transition-state theory on HSE06-D3(BJ)//r2SCAN+rVV10 with a CCSD(T) cluster correction run on (101) face of α-cristobalite SiO2 carrying 4.9 OCH3 per nm², etch step (*O)3Si(OCH3) + HF(g) + HF(g) → (*O)2SiF(OCH3) + *OH + HF(g) (HF breaking the Si-O back bond, with a second HF as the proton's relay), 1.63 nm² slab model (remark: r2SCAN+rVV10 missed its lab check on barriers) finished: log10(k/s⁻¹) for barrier crossing from the adsorbed state at 25 °C = -11.7, log10(k/s⁻¹) for barrier crossing from the adsorbed state at 250 °C = -2.1, log10(k/s⁻¹) for barrier crossing from the adsorbed state at 600 °C = 3.0
r2SCAN meta-GGA run on amorphous In-Ga mixed oxide with a molar In-to-Ga ratio of 3:1, O atom (bonded to 2 In and 1 Ga; 4.00 Å from the defect) at interstitial H (charge +1; as a hydroxyl; nearest metals Ga at 2.2 Å, In at 2.6 Å, In at 2.6 Å, In at 2.7 Å and In at 2.7 Å) (remark: such values missed their lab check; a learned potential made the glass) finished: ¹⁷O quadrupolar coupling constant C_Q = 4.90 MHz, quadrupolar asymmetry parameter ηQ = 0.59
r2SCAN meta-GGA run on amorphous In-Ga-Zn oxide (In:Ga:Zn = 2:3:1), O atom (bonded to 1 In and 3 Ga; 3.68 Å from the defect) at interstitial H (charge +1; as a hydroxyl; nearest metals Ga at 2.4 Å, Ga at 2.5 Å, Ga at 2.9 Å, Ga at 2.9 Å and In at 3.4 Å) (remark: not checked against measurements; a learned potential made the glass; without the cell's charged background, about 0.2 eV higher per unit of positive charge; with the core hole its sign may differ) finished: initial-state ΔBE(O 1s) vs. the O mean in the defect-free film = 0.37 eV, initial-state chemical shift of the O 1s XPS binding energy from the same atom's defect-free value = 0.07 eV
r2SCAN on r2SCAN+rVV10 geometries run on clean NiSi(010) slab (Miller indices referred to the Pnma cell with b shortest), C atom (bonded to 2 H, N and C; one of 4 alike) of intact adsorbed Zr(NEtMe)4, surface coverage 0.44 nm⁻² (remark: the thin slab distorts; the surface is metastable, as it has a lower form; partly dissociated, with a bond stretched by over 18%) finished: Bader effective charge of carbon in the ground state = 0.35 e, spread of initial-state C 1s binding-energy shifts over like sites (maximum minus minimum) = 0.55 eV
rev-vdW-DF2 run on clean niobium (110) surface, ordered monolayer of the phosphonic acid C12H27O3P (R-PO(OH)2 → RPO3H* + ½ H2, R = dodecyl), 1-molecule cell, 4.34 molecules/nm² (remark: this kind of calculation missed its lab check) finished: monolayer thickness (top atom of the uncoated surface to top atom of the molecules, excluding H) = 15.3 angstrom
DD-PBE0 on HSE06 geometries run on monoclinic hafnia (space group P2_1/c, No. 14), (C_O + Mg_Hf) complex, charge +1, spin 1/2, on the O site with 3 Hf at a mean 2.08 Å, about C1 symmetry, nucleus: Hf with 7 O at 2.01 to 2.27 Å and 1 C at 2.66 Å, 2.66 Å from the atom with the most spin (remark: the isotropic part lacks core polarization) finished: isotropic component of the ¹⁷⁷Hf hyperfine tensor = 22.9 MHz, ¹⁷⁷Hf anisotropic hyperfine parameter b (A∥ = a + 2b) = 1.21 MHz
r2SCAN ΔSCF on r2SCAN+rVV10 geometries run on β-Si3N4(0001) (6.0 NH2/nm², 6.0 NH/nm²), Si atom (in Cl2H3N2Si; bonded to N and 2 Cl, and to N of the surface) of the adsorbed product of the step N-SiCl3* + N2H4 → N-SiCl2(NHNH2)* + HCl (earlier: SiCl4 binds at N-H and loses Cl as HCl), surface coverage 0.67 nm⁻² (remark: not checked against measurements; the product may have lower forms) finished: Si 2p3/2 binding energy shift relative to Si bonded to 4 Cl in gas-phase SiCl4 = -3.48 eV, initial-state component of the Si 2p3/2 binding energy shift with respect to Si coordinated by 4 Cl atoms in gaseous SiCl4 = -2.55 eV, screening term in ΔEB(Si 2p3/2) relative to Si bound to 4 Cl in SiCl4(g) = -0.93 eV
r2SCAN meta-GGA run on InP (space group F-43m), interstitial Be at the In core of the 30° Shockley partial, Burgers vector 1/6⟨112⟩, line along ⟨110⟩, glide plane (111), core structure: glide set, with its core atoms paired along the line, one defect per 16.7 Å of line finished: dNN(Be) at the dislocation core, q = +2 = 2.14 angstrom, q_Löwdin(Be) at the dislocation core, defect charge q = +2 = 1.36 e, distance r from the core center, most stable site, charge state +2 = 0.9 angstrom, excess Voronoi volume, in the undecorated dislocation core, of the lowest-energy site for defect charge +2 = 2.4 %
optB88-vdW on rev-vdW-DF2 geometries run on bare θ-TaN(0001), ending in Ta, ordered monolayer of the thiol C4H10S (R-SH → RS* + ½ H2, R = butyl), 2-molecule cell, 3.84 molecules/nm² (remark: not checked against measurements; noisy by about 0.05 eV) finished: φ (uncoated substrate) = 5.26 eV
LAK on r2SCAN geometries run on amorphous In-Ga mixed oxide with a molar In-to-Ga ratio of 1:1, O atom (bonded to 3 In and 1 Ga; 2.06 Å from the defect) at an O vacancy holding one H (charge -1; as H on metal; the missing O was bonded to 2 In and 2 Ga; nearest metals Ga at 1.9 Å, In at 2.1 Å, In at 2.2 Å, Ga at 2.3 Å and Ga at 3.6 Å) (remark: such values missed their lab check; a learned potential made the glass; metals trap two of the electrons, and in HSE06 such forms are almost never as stable as charge +1; the sign means little, as η is near 1) finished: ¹⁷O quadrupolar coupling constant C_Q = -2.41 MHz
HSE06 hybrid DFT run on diamond cubic silicon, (Sn_Si + Te_Si) complex, charge +1, spin 1/2, about C3v symmetry, nucleus: Si with 4 Si at 2.35 to 2.36 Å, 4.49 Å from the atom with the most spin, mean of 3 alike (remark: probably depends on the cell's size) finished: spin density integrated over the atom's Voronoi cell = 0.002 electrons, PAW-sphere s spin population of the atom = 0.001 electrons
rev-vdW-DF2//r2SCAN+rVV10 run on crystalline LiF (space group Fm-3m), etch reaction LiF(s) + H2O(g) → Li(OH)(g) + HF(g) (remark: only r2SCAN+rVV10 has a lab check's verdict) finished: overall reaction energy, normalized per atom removed = 3.48 eV
HSE06 hybrid DFT run on beta-Ga2O3 (space group C2/m), In on Ga's site next to a vacancy of Ga, charge -2, spin 1/2, on the Ga site with 4 O at a mean 1.84 Å and the Ga site with 6 O at a mean 2.00 Å, about Cs symmetry, nucleus: Ga with 6 O at 1.93 to 2.06 Å, part of the defect, 3.59 Å from the atom with the most spin finished: ⁶⁹Ga quadrupolar coupling constant CQ = 10.0 MHz, electric field gradient asymmetry parameter = 0.41, spin density integrated over the atom's Voronoi cell = 0.000 electrons
LC-ωPBE-D3(BJ)/SMD//B3LYP-D4 run on transformation of Cl2 plus SiH(OSiH3)3 into HCl plus SiCl(OSiH3)3 under aqueous conditions, 1 M undissociated species in pure water, implicit solvent only (remark: checked against only a few measurements) finished: ΔG at 25 °C = -295.9 kJ/mol
HSE06 ΔSCF on r2SCAN+rVV10 geometries run on clean GaN(10-10), C atom (bonded to H, N and 2 C; one of 2 alike) of intact adsorbed SiH3(NiPr2), surface coverage 1.01 nm⁻² (remark: its lab check passed, but had no case like this; at best metastable, as a reacted form is lower) finished: C 1s binding energy (referenced to the vacuum level of the adsorbate-free surface, calibrated to one measured line) = 291.37 eV
r2SCAN meta-GGA run on hexagonal lanthana, Cu_La, μ_tot(q = +1) = 1 μB, μ_tot(q = 0) = 0 μB (remark: it has rearranged away from the named sites; the same atoms are lower as another defect; the host itself traps this carrier about as well; this method missed its lab check) finished: (+1/0) thermodynamic transition level above the valence band edge = 0.05 eV, donor ionization energy (+1/0) = 4.17 eV
HSE06 hybrid DFT run on O vacancy in the vicinity of the a-In2O3/a-HfO2 interface, 5.4 Å from interface 1 in a-HfO2, coordinated by 2 Hf (remark: one site in one model; one charge is only metastable; this method missed its lab check) finished: (+1/0) charge transition level above the VBM of amorphous In2O3 = 2.97 eV, EC − Et (+1/0, a-In2O3) = -0.94 eV, (+1/0) charge transition level above the VBM of amorphous HfO2 = 3.23 eV, EC − Et (+1/0, a-HfO2) = 2.32 eV
r2SCAN meta-GGA run on beryllium selenide (BeSe) (space group F-43m, No. 216), fully relaxed (111)[11-2] shear deformation finished: Cauchy shear stress at 42% shear strain = 9.56 GPa, Cauchy shear stress at 43.8% shear strain = 9.63 GPa, Cauchy shear stress at 44.6% shear strain = 9.56 GPa
DFT (PBEsol) run on 3C-silicon carbide, migration of the Ge_Si–v_Si pair, path: the lowest for long-range travel, charge -1 (remark: a change of spin could lower the barrier; not checked against measurements) finished: E_mig = 3.49 eV
LAK on r2SCAN geometries run on amorphous In-Zn mixed oxide with a molar In-to-Zn ratio of 2:1, O atom (bonded to 2 In and 2 Zn at 1.94 to 2.22 Å), defect-free, melt-quenched sample 7 (remark: such values missed their lab check; a learned potential made the glass) finished: ¹⁷O quadrupolar coupling constant C_Q = 1.86 MHz
r2SCAN meta-GGA run on amorphous Ga-Zn mixed oxide with a molar Ga-to-Zn ratio of 1:1, Ga atom (neighbours O at 1.82, 1.83 and 1.88 Å; H at 1.63 Å; nearest metal Ga at 3.03 Å; 1.63 Å from the defect) at an O vacancy holding one H (charge -1; as H on metal; the missing O was bonded to 1 Ga and 2 Zn; nearest metals Ga at 1.7 Å, Zn at 2.0 Å, Zn at 2.3 Å, Zn at 2.8 Å and Ga at 3.6 Å) (remark: not checked against measurements; a learned potential made the glass; it may ionize in a larger cell; metals trap two of the electrons; without the cell's charged background, about 0.2 eV higher per unit of positive charge; with the core hole its sign may differ) finished: initial-state ΔBE(Ga 1s) vs. the Ga mean in the defect-free film = 0.38 eV, initial-state chemical shift of the Ga 1s XPS binding energy from the same atom's defect-free value = 0.63 eV
r2SCAN meta-GGA run on wurtzite ZnO (space group P63mc), Te on O's site, net spin 0 μB at charge +2 and 1 μB at charge +1 (remark: one charge would lose its carrier to a band; this method missed its lab check) finished: (+2/+1) thermodynamic transition level above the valence band edge = -0.28 eV, (+2/+1) thermodynamic transition level below the conduction band edge = 1.54 eV
r2SCAN meta-GGA run on amorphous phase of In-Ga-Zn-O with 1:4:1 cation stoichiometry, Ga atom (bonded to 5 O; to 4 O without the defect; 3.59 Å from the defect) at an O vacancy holding one H (charge +1; as H on metal; the missing O was bonded to 1 In, 1 Ga and 1 Zn; nearest metals Ga at 1.9 Å, In at 2.2 Å, Zn at 2.2 Å, Ga at 3.4 Å and Ga at 3.6 Å) (remark: such values missed their lab check; a learned potential made the glass) finished: C_Q(⁷¹Ga) = -26.3 MHz, quadrupolar asymmetry parameter ηQ = 0.31
r2SCAN+rVV10 run on initially bare tetragonal SrTiO3(001), TiO2-ended, after replacing 14.9 O per nm² by S, reaction O(surface) + 1/2 S2(g) → S(surface) + 1/2 O2(g), A = 1.21 nm² per surface cell (remark: not checked against measurements; a rebuilt layer, which a real surface needn't reach) finished: average reaction energy from zero to this coverage = 1.92 eV
r2SCAN meta-GGA run on Ru2Si (space group Pnma), added Ru atom, having taken the site of one Si, which it pushed off (remark: may depend on the cell's size) finished: relaxation volume in a 192-site supercell = 20.9 Å^3, shortest defect–Si distance = 2.44 angstrom, Bader charge of the Ru defect atom = 0.01 e
r2SCAN+rVV10 run on a free-standing (100) film of 6 cation layers cut from non-polar orthorhombic (Pbcn) Hf0.5Zr0.5O2, indexed on a 4.9 × 5.7 × 5.2 Å cell, Hf and Zr in alternate planes, with 1 × (O replaced by 2 F) on each face per 30 Å² cell (remark: not checked against measurements; the bare film is only metastable) finished: substitution energy per O replaced with 2 F, relative to the clean slab, with HF as reactant and H2O as by-product (negative if exothermic) = -3.041 eV, shift in bulk-based ionization potential from the bare-slab value (averaged over both surfaces) = 0.76 eV
r2SCAN meta-GGA run on Mg impurity at a coherent Rh(111)–Ru(0001) interface, on the Rh site 1.1 Å from the interface, 1 solute atom per 0.75 nm², 1:1 surface cell match, 0° rotation, Ru strained by -0.6% and -0.6% (remark: not checked against measurements; an idealized interface, with no sites tried inside the Ru) finished: E_seg relative to a substitutional site in bulk Rh (negative if bound) = 0.48 eV
RPBE ΔSCF on r2SCAN+rVV10 geometries run on bare Ta(110), surface Ta atom (bonded to H and 10 Ta, and to Si of the adsorbate; 0.1 Å above the adsorbate-free surface's top heavy atom) beside the adsorbed product of the step SiH4 → SiH3* + H*, coverage 0.81 per nm² (remark: its lab check passed, but had no case like this; the product may have lower forms) finished: EB(Ta 4f7/2) (EF = 0, calibrated to one experimental line) = 21.85 eV, Ta 4f7/2 chemical shift referenced to the substrate's own Ta 4f7/2 line = 0.28 eV
r2SCAN meta-GGA run on amorphous phase of In-Ga-Zn-O with 2:1:3 cation stoichiometry, Zn atom (bonded to 3 O and 1 H; to 4 O without the defect; 1.79 Å from the defect) at an O vacancy holding one H (charge -1; as H on metal; the missing O was bonded to 1 In and 2 Zn; nearest metals Zn at 1.2 Å, In at 1.8 Å, Zn at 2.0 Å, Zn at 3.2 Å and Zn at 3.3 Å) (remark: not checked against measurements; a learned potential made the glass; it may ionize in a larger cell; metals trap two of the electrons, and in HSE06 such forms are almost never as stable as charge +1; without the cell's charged background, about 0.2 eV higher per unit of positive charge; with the core hole its sign may differ) finished: initial-state ΔBE(Zn 1s) vs. the Zn mean in the defect-free film = 0.93 eV, initial-state chemical shift of the Zn 1s XPS binding energy from the same atom's defect-free value = 0.82 eV
r2SCAN with semicore states run on a-In2O3, O atom (bonded to 4 In at 2.16 to 2.24 Å), defect-free, melt-quenched sample 7 (remark: such values missed their lab check; a learned potential made the glass) finished: ¹⁷O quadrupolar coupling constant C_Q = 2.96 MHz
PBEsol on HSE06 geometries run on zircon-type ZrSiO4, (Al_Si + F_O) complex, charge -1, spin 1/2, about Cs symmetry, nucleus: O with 1 Si at 1.61 Å and 2 Zr at 2.16 to 2.19 Å, 2.16 Å from the atom with the most spin (remark: the sign means little, as η is near 1) finished: quadrupolar coupling constant χ of oxygen-17 = -2.51 MHz
r2SCAN meta-GGA run on Ge at the symmetric [1-210] tilt grain boundary with (10-12) boundary plane in hcp Ru, solute coverage of one atom per 0.69 nm² (remark: not checked against measurements) finished: free surface segregation energy E_seg (bulk Ru substitutional reference, as-cleaved solute site, exothermic negative) = -1.39 eV